DFT results

- InIr4Se8 (F-43m): r2SCAN imaginary part of the interband dielectric function at 0.5 eV 9.0, imaginary part of the interband dielectric function at 0.75 eV 5.1, imaginary part of the interband dielectric function at 1 eV 3.1, imaginary part of the interband dielectric function at 1.25 eV 5.4, imaginary part of the interband dielectric function at 1.5 eV 8.0, imaginary part of the interband dielectric function at 2 eV 10
- Ca2Cu4As3P (P-4m2): r2SCAN ⟨q_Bader⟩(Ca) 1.44 e, ⟨q_Bader⟩(Cu) 0.07 e, ⟨q_Bader⟩(As) -0.83 e, ⟨q_Bader⟩(P) -0.67 e